Calculated properties

* Zn3MgSe4 (space group No. 115), on the lattice of CdZn3Se4: GGA-PBEsol incompressibility 55 GPa
* SnAu (space group Pm-3m): DFT-LDA incompressibility 112 GPa
* Ga2BeSiN4 (space group No. 121): GGA-PBEsol incompressibility 206 GPa
* Al5RuU (space group No. 123): MACE-MPA-0 (machine-learned potential) (remark: not the ground state) incompressibility 107 GPa
* TaHf5O12 (space group C2/m): PET-OMat-S (machine-learned potential) incompressibility 215 GPa
* TlKBr2 (space group No. 166): GGA-PBEsol incompressibility 18 GPa
* GaMnMoC (space group No. 164): PET-OMat-S (machine-learned potential) incompressibility 181 GPa
* Hf3GeO (space group Cmcm): SevenNet-l3i5 (machine-learned potential) incompressibility 154 GPa
* Fe5PtNi2 (space group I4/mmm): PET-OMat-S (machine-learned potential) incompressibility 154 GPa
* SrCaZnP2 (space group Cmc21): PET-OMat-S+D3(BJ) (machine-learned potential) incompressibility 54 GPa
* SrMg2Cu2 (space group I4/mmm): PET-OMat-S (machine-learned potential) incompressibility 41 GPa
* Au3Pt5 (space group No. 166): EAM (force field) incompressibility 232 GPa
* Fe2PdCo2 (space group No. 12): EAM (force field) incompressibility 191 GPa
* Al2ZnB6 (space group No. 191), on the lattice of MgAl2B6: GGA-PBEsol incompressibility 183 GPa
* CoMnVGe (space group No. 99): MACE-MPA-0 (machine-learned potential) incompressibility 165 GPa
* PtNi4Ti5 (space group No. 123): GGA-PBEsol incompressibility 173 GPa
* Sn2CdMgCs4 (space group No. 12): SOGGA incompressibility 12 GPa
* WMo2S2Se4 (space group Cm): GFN1-xTB (tight binding) (remark: doubtful: it relaxed to a cell whose proportions differ from the given one's by over 8%) incompressibility 52 GPa
* B19 IrW (space group No. 51): HSE incompressibility 375 GPa
* ZnCsF3 (space group No. 221): GGA-PBEsol incompressibility 77 GPa
* Al4Ga3LiCa2 (space group No. 115): PET-OMat-S (machine-learned potential) incompressibility 50 GPa
* Li (space group No. 139): PET-OMat-S (machine-learned potential) (remark: doubtful) incompressibility 16 GPa [experiment: Li (Im-3m): bulk modulus = 11.6 GPa (isothermal)]
* Ti3MoRu2 (space group P4/mmm): GGA-PBEsol incompressibility 217 GPa
* Pt5CoFe (space group No. 160): PET-OMat-S (machine-learned potential) incompressibility 192 GPa